Simulation summary

[r²SCAN+SOC] Ga1 Mg1 Y3 Zn1 (Cm, No. 8): volume = 23.9 Å³ per atom